DFT results

compound  space group  system  theory  remark  result
monoclinic diantimony tritelluride  No. 12  (10-1) slab, terminated by Te over Sb, from the bulk band edges  HSE06  -  electron affinity (EA) 4.17 eV
rhombohedral lithium hexafluoroarsenate(V)  No. 148  Si-on-As substitution, growth conditions giving the lowest defect formation energy  r²SCAN with HSE06 band edges  further charges may be stable  ΔE_f(q = 0) with the Fermi energy at the VBM 0.28 eV; ΔE_f(q = -1) with the Fermi energy at the VBM 4.42 eV
In0.104Ga0.896Se  No. 160  random alloy  r²SCAN+rVV10  -  average In–Ga nearest-neighbor distance 2.59 Å; average In–Se nearest-neighbor distance 2.63 Å; ⟨d_NN(Ga–Ga)⟩ 2.44 Å; average Ga–Se nearest-neighbor distance 2.46 Å
orthorhombic NiPt5  No. 65  (131) slab, terminated by NiPt5 over NiPt5  r²SCAN  -  surface energy γ 1.72 J/m2
scheelite-type LiBiF4  -  (112) slab, terminated by F over 2 F, from the bulk band edges  r²SCAN  -  ionisation energy 7.86 eV
monoclinic Ba2PdP3  No. 14  (001) slab, terminated by Ba over 2 P  r²SCAN+rVV10  -  scalar surface stress ½ Tr f (positive if tensile) 0.8 N/m
orthorhombic magnesium aluminium oxide  No. 63  Al vacancy  HSE06  -  (2-/3-) thermodynamic transition level above the valence band edge 1.97 eV; (2-/3-) thermodynamic transition level below the conduction band edge 5.15 eV
tetragonal barium metatitanate  -  Na interstitial  HSE06  By its imaginary polar vibration the perfect crystal would distort at 0 K, and these numbers are for the undistorted form  (+/0) thermodynamic transition level above the valence band edge 3.35 eV; (+/0) thermodynamic transition level below the conduction band edge 0.00 eV